{"compound": "a-HfO₂ with each replaced O exchanged for 2 Br, 2.5 per nm², starting from the bare surface", "system": "recoil ejection of HfBr from the surface, 20.29 eV recoil along the outward surface normal applied to HfBr as a unit, bridging ligands included, 3 Hf-O, 3 Hf-Br and 1 Br-Hf surface bonds, Hf 1.62 Å beneath the topmost atom, 1.19 nm² supercell, T = 0 K, single MD trajectory, fragment taken as the kicked atoms with any ligands carried along, less any that detached", "method": "r²SCAN molecular dynamics", "remark": "a learned potential made the glass", "kinetic energy associated with the fragment's normal velocity at 14.57 fs [eV]": 18.00, "kinetic energy associated with the fragment's normal velocity at 29.11 fs [eV]": 14.51, "kinetic energy associated with the fragment's normal velocity at 44.16 fs [eV]": 11.63, "kinetic energy associated with the fragment's normal velocity at 62.25 fs [eV]": 9.50, "kinetic energy associated with the fragment's normal velocity at 80.79 fs [eV]": 7.73, "kinetic energy associated with the fragment's normal velocity at 104.98 fs [eV]": 5.37}